Q: What does DFT-PBEsol give for AuCd5Ga4 (R-3m) (on the lattice of AuZn5Ga4)?
A: The average DOS within approximately ±0.2 eV of the Fermi level is 0.289 states/eV per atom.